Simulation summary

HSE06 gives the (100) YMoN₃ surface (Ama2) (film thickness 3.7 Å) a mean nearest-neighbour distance of 1.879 angstrom, a vertical distance between the film's topmost and bottommost nuclei of 2.305 angstrom and a shortest interatomic distance d_min of 1.790 angstrom.
r2SCAN gives the (100) Mg₂HgZn₂Se₅ surface (I4̄m2) (film thickness 6.2 Å) an E_surf of 0.44 J m⁻².
TM predicts that the (110) MoPt₂Si₂Ge surface (Pmc2₁) (film thickness 9.8 Å) has a work function Φ of 4.75 eV.
HSE06 gives a bromine substitutional on chlorine (Br_Cl) in Sr₂HFCl₂ (P4̄m2) (1/16 substitution) a cell parameter a of 4.138 angstrom, a unit-cell edge length c of 7.001 angstrom, an average distance from the impurity site to the 9 nearest atoms of 3.211 angstrom and a relative change in mean atomic volume of 0.702 %.
r2SCAN predicts that a neutral sulfur-on-tungsten antisite (S_W) in a sheet of WMoS₄ (24-atom host supercell) has an EA of 5.26 eV.
LDA predicts that the (0001) surface of Sc4Rh2Ga (R-3m) (21.8 Å film) has a density of states within about 0.2 eV of the Fermi energy of 0.648 states/eV per atom.
r2SCAN predicts that the (100) CdZn₂O₃ surface (I4̄m2) (film thickness 6.6 Å) has a theoretical energy gap of 1.11 eV.
r2SCAN gives a neutral Ga-on-In antisite (next to 1 As and 3 N) in InGaNAs (Cm) (32-atom cell) an avg. 1NN radial relaxation around the defect (+ outward, − inward) of -0.153 angstrom and a largest host-atom relaxation distance of 0.189 angstrom.
r2SCAN+rVV10 predicts that BaIrGa₂ (P6₃/mmc) has a density of states within about 0.4 eV of the Fermi energy of 0.642 states/eV per atom.
MACE-MPA-0 (machine-learned potential) predicts that the (101) Ir₂PdGa₃ surface (P4/mmm) (film thickness 11.2 Å) has an E_surf of 1.50 J m⁻².
HSE06 gives the (100) surface of FeRhCu2 (I-4m2) (5.5 Å film) (remark: doubtful) a work function Φ of 4.26 eV.
r2SCAN predicts that the (110) TaVW₄ surface (P4/mmm) (film thickness 8.9 Å) has a mean nearest-neighbour distance of 2.648 angstrom, a vertical distance between the film's topmost and bottommost nuclei of 6.755 angstrom and a shortest interatomic distance d_min of 2.594 angstrom.
DD-RSH-CAM gives a neutral vacancy on the yttrium sublattice (V_Y) (site 3 of 4) in Y₆ScGaN₈ (P2/m) (32-atom host supercell) (remark: doubtful: the moment doesn't fit the electron count, so bands are partly filled on this k-mesh) a theoretical largest spacing between adjacent energy levels near the Fermi level of 0.743 eV, a theoretical electronic gap between occupied and empty levels of 0.000 eV, a total spin magnetic moment of the cell of 1.75 μB and a largest atomic spin magnetic moment of 0.428 μB.
PBEsol gives a neutral Zn-on-Pt antisite in HfPtNiZn (F-43m) (32-atom cell) a density of states within about 0.4 eV of the Fermi energy of 0.561 states/eV per atom.
SG4 gives Au₆ZnCu (P4/mmm) a density of states within about 0.4 eV of the Fermi energy of 0.317 states/eV per atom and an alloy formation enthalpy from the Pm3̄m parent compounds Au₃Cu and Au₃Zn of -1.667 meV atom⁻¹.
PBEsol gives the (110) FeCo₃Ge surface (Cmcm) (film thickness 7.6 Å) a mean nearest-neighbour distance of 2.353 angstrom, a vertical distance between the film's topmost and bottommost nuclei of 6.745 angstrom and a shortest interatomic distance d_min of 2.197 angstrom.